Simulation summary

pristine cobalt (0001) substrate, surface Co atom (bonded to 9 Co, and to N and 3 Si of the adsorbate; level with the adsorbate-free surface's top heavy atom) beside reacted trisilylamine (split into H8NSi3 (on Co) and H (on Co)), surface coverage 1.19 nm⁻²
functional: r²SCAN+rVV10
remark: other products may be lower
shortest bond length Co-Co: 2.38 Å
longest bond length Co-Co: 2.53 Å
bond length Co-N (to the adsorbate): 2.23 Å
shortest bond length Co-Si (to the adsorbate): 2.51 Å
longest bond length Co-Si (to the adsorbate): 2.66 Å